With r2SCAN+rVV10, we obtain for barium-doped Hf₀.₅Zr₀.₅O₂ in the polar Pca2_1 phase, Ba on 3.12% of cation sites with compensating V_O on 1.56% of O sites (Zr₁₆Hf₁₅BaO₆₃ SQS supercell, one configuration, matched to the polar phase's (111) plane at -2% biaxial strain, own lowest-energy orientation) a mean q_B(Ba) of 1.52 e, a mean q_B(Hf) of 2.72 e, a mean q_B(Zr) of 2.68 e and a mean q_B(O) of -1.35 e.

Calculations on Ba-doped monoclinic HfO₂ (P21/c) with Ba on 6.25% of cation sites and charge-compensating vacancies on 3.12% of O sites (Hf₃₀Ba₂O₆₂ SQS supercell, one configuration, matched to the polar phase's (111) plane at +2% biaxial strain, own lowest-energy orientation) with r2SCAN+rVV10 (remark: the monoclinic phase is strongly distorted) yield a mean q_B(Ba) of 1.56 e, a mean q_B(Hf) of 2.72 e and a mean q_B(O) of -1.37 e.

Calculations on polar orthorhombic (Pca21) ZrO2 with Ba on 6.25% of the cation sites and compensating vacancies on 3.12% of the O sites (clamped to the polar phase's (001) plane at -2% biaxial strain, in its own lowest orientation, one quasi-random Zr30Ba2O62 cell) with r2SCAN+rVV10 yield a mean q_B(Ba) of 1.54 e, a mean q_B(Zr) of 2.67 e and a mean q_B(O) of -1.34 e.